At the DFT (r2SCAN) level, La2 Pt1 Rh1 (space group P21/m) shows a mean Bader basin volume (La) of 21.9 Å³, a mean Bader basin volume (Rh) of 25.8 Å³ and a mean Bader basin volume (Pt) of 28.3 Å³.
At the DFT (r2SCAN) level, Cu1 O6 Rh1 Sr2 (space group I4/m) shows a mean Bader basin volume (Sr) of 15.3 Å³, a mean Bader basin volume (Cu) of 7.9 Å³, a mean Bader basin volume (Rh) of 9.7 Å³ and a mean Bader basin volume (O) of 11.9 Å³.